* Cu3TaSe4 [P-43m]: HSE06, on the structure from B3LYP HSE06 electronic dielectric constant 5.31
* chalcopyrite beryllium silicon nitride [No. 122]: DFT-r2SCAN shear elastic modulus 188 GPa, Young's modulus (Y) 447 GPa